{"formula": "MgTlO6Br", "sg": "P312", "xc": "DFT (r2SCAN)", "remark": "doubtful", "heat of formation [eV/atom]": -0.6}
{"formula": "Ti6In2N", "sg": "P4/mmm", "xc": "DFT (LDA)", "heat of formation [eV/atom]": -0.7}